DFT results

According to DFT-r2SCAN, S on the Si site at the tetragonal MoSi2(110)‖bcc Ta(110) coincidence interface (substitutional solute on the most compressed Si site, one solute atom per 1.06 nm² of interface, 3:7 surface-cell coincidence, in-plane rotation of 24.7°, in-plane strains of 1.4% and -3.1% in Ta) (remark: not checked against measurements; an idealized interface, with no sites tried inside the Ta) has a segregation energy E_seg (zero: solute substituting in bulk MoSi2, negative: bound) of -0.64 eV. At the RPBE level, Al substituting for Mo at the (112)[1-10] symmetric tilt grain boundary in C11b MoSi2 (one solute atom per 0.82 nm²) (remark: not checked against measurements) shows an impurity segregation energy at the most favourable site with respect to a substitutional lattice site in bulk MoSi2 (negative = exothermic) of -1.13 eV. According to DFT-r2SCAN, Si-site P at the commensurate tetragonal MoSi2(110)/TiN(111) heterointerface, N-terminated on the TiN side (solute on an Si site 1.8 Å from the interface, one per 0.71 nm², 4:9 cell match, 0.1° rotation, TiN strain 0.9% and 0.6%) (remark: not checked against measurements; an idealized interface, with no sites tried inside the TiN) has a segregation energy E_seg (zero: solute substituting in bulk MoSi2, negative: bound) of -0.31 eV. At the DFT-PBEsol level, As substituting for Si at the metastable form of the coincidence interface of tetragonal MoSi2(110) with O-terminated α-quartz SiO2(0001) (one solute atom per 1.59 nm², matched at 9:7 surface cells, rotated by 19°, SiO2 strained by 4.4% and 4%) (remark: not checked against measurements; an idealized interface, with no sites tried inside the SiO2; the partner has distorted; the clean interface may be only metastable) shows an impurity segregation energy at the most favourable site with respect to a substitutional lattice site in bulk MoSi2 (negative = exothermic) of -0.84 eV. At the DFT-r2SCAN level, Cu occupying Si sites at the coincidence-lattice interface of tetragonal MoSi2(110) against Ta-terminated TaN(0001) (WC structure) (areal solute density 1/0.71 nm⁻², commensurate 4:9 surface cells, θ = 0.1°, ε(TaN) = 2.8%, 2.5%) (remark: not checked against measurements; an idealized interface, with no sites tried inside the TaN) shows an impurity segregation energy at the most favourable site with respect to a substitutional lattice site in bulk MoSi2 (negative = exothermic) of -1.07 eV. At the DFT-r2SCAN level, Cu substituting for Mo at the coincidence interface of tetragonal MoSi2(110) with Si-terminated 3C-SiC(111) (substituting for Mo 1.2 Å from the interface plane, one solute atom per 0.71 nm², matched at 4:9 surface cells, rotated by 0.1°, SiC strained by -2% and -2.3%) (remark: not checked against measurements; an idealized interface, with no sites tried inside the SiC) shows a segregation energy E_seg (zero: solute substituting in bulk MoSi2, negative: bound) of -1.91 eV. At the RPBE+D4 level, Cu substituting for Mo at the coincidence interface of tetragonal MoSi2(110) with bilayer graphene (one solute atom per 0.71 nm², matched at 4:13 surface cells, rotated by 13.9°, graphene strained by 2.1% and 1.8%) (remark: not checked against measurements; an idealized interface, with no sites tried inside the graphene) shows an impurity segregation energy at the most favourable site with respect to a substitutional lattice site in bulk MoSi2 (negative = exothermic) of -2.70 eV.